DFT results

adsorbed TiF4 on the silicon-terminated (111) surface of C54-phase TiSi2 already bearing 10.3 chlorine adatoms per square nanometer, 1.36 nm² surface supercell
functional: rev-vdW-DF2
remark: the surface itself rearranges; the layer rearranges into a lower form than its reference; may include a further rebuilding of the surface
r_max(Ti–F), adsorbate-internal bonds: 1.77 Å